DFT results

When the reaction Mo(cht)(CO)3 → Mo(cht)(CO)2* + CO* (Mo(cht)(CO)3 = tricarbonyl(cycloheptatriene)molybdenum) on pristine TiN(100) (lateral cell area: 1.16 nm²) is calculated with RPBE//r2SCAN+rVV10 (remark: r2SCAN+rVV10 missed its lab check on barriers; the adsorbed molecule has a nearly broken bond), the activation barrier from the adsorbed state is 0.91 eV.

We ran HSE06-D3(BJ)//r2SCAN+rVV10 on the reaction O-H* + Si(nPr)(OMe)3 → O-Si(nPr)(OMe)2* + MeOH (Si(nPr)(OMe)3 = trimethoxy(propyl)silane) on amorphous HfO2 surface bearing 6.7 OH groups per nm² (lateral cell area: 1.19 nm²) (remark: r2SCAN+rVV10 missed its lab check on barriers; one patch of a glass that a learned potential made) and found that its activation barrier from the adsorbed state is 0.84 eV and its transition-state energy relative to the separated reactants is -0.79 eV.